First-principles data

Task: estimate the DFT-PBEsol result for a neutral vacant platinum site (site 2 of 2) in Pt<sub>3</sub>Ti (space group Cmmm, no. 65) (-0.5% biaxial (110) strain, 32-atom supercell, Pt-rich conditions).
Answer: energy of formation 2.1 eV

Task: estimate the DFT-PBE result for a neutral vacant tellurium site (next to 1 Cd and 3 Zn) in ZnCdTe<sub>2</sub> (space group R3m, no. 160) (pure-element reservoirs, 28-atom supercell).
Answer: energy of formation 2.4 eV

Q: What does DFT (r2SCAN) give for a neutral Si-on-S antisite in tetragonal SiS2 (space group I-42d) (24-atom cell, Si-rich)?
A: The energy of formation is 2.7 eV.

Q: What does optB88-vdW give for a neutral Al vacancy in LiPtAl2 (space group Fm-3m) (32-atom cell, from the pure elements) (remark: doubtful: it includes the strain energy of another functional's geometry)?
A: The energy of formation is 1.3 eV.

Task: estimate the r2SCAN+rVV10 result for a neutral vacant silicon site (site 7 of 9) in GeSi<sub>9</sub> (space group Cm, no. 8) (30-atom supercell, Si-rich conditions) (remark: doubtful: it includes the strain energy of another functional's geometry).
Answer: energy of formation 4.1 eV

Task: estimate the DFT (r2SCAN) result for a neutral vacant carbon site in alpha-cristobalite-like CO<sub>2</sub> (24-atom supercell, O-rich conditions).
Answer: energy of formation 5.2 eV

Q: What does optB88-vdW give for a neutral tellurium interstitial in Mo<sub>4</sub>STe<sub>7</sub> (space group P3m1, no. 156) (pure-element reservoirs, 36-atom supercell) (remark: doubtful: it includes the strain energy of another functional's geometry)?
A: The energy of formation is 2.6 eV.

Task: estimate the rev-vdW-DF2 result for a neutral hydrogen interstitial defect in WTaSe<sub>4</sub> (space group P-3m1, no. 164) (pure-element reservoirs, 36-atom supercell) (remark: doubtful: the cell's symmetry or starting geometry may have kept it from a lower structure).
Answer: energy of formation 0.9 eV

Task: estimate the LAK result for a neutral vacant arsenic site in rock-salt AlAs (54-atom supercell, Al-rich conditions) (remark: doubtful: it includes the strain energy of another functional's geometry).
Answer: energy of formation 0.2 eV

Task: estimate the DFT-PBEsol result for a neutral C vacancy (site 2 of 2) in graphite (C) (space group P63/mmc) (under +3% of biaxial strain in the (0001) plane, 48-atom cell, from the pure elements) (remark: doubtful: it includes the strain energy of another functional's geometry).
Answer: energy of formation 8.3 eV

Q: What does MACE-MPA-0 (machine-learned potential) give for a neutral silicon-on-germanium antisite in Si<sub>4</sub>Ge<sub>3</sub>C (space group P-43m, no. 215) (pure-element reservoirs, 32-atom supercell)?
A: The energy of formation is -0.1 eV.

Task: estimate the PET-OMat-S (machine-learned potential) result for a neutral zinc interstitial in ZnGePAs (space group R3m, no. 160) (pure-element reservoirs, 28-atom supercell).
Answer: energy of formation 0.4 eV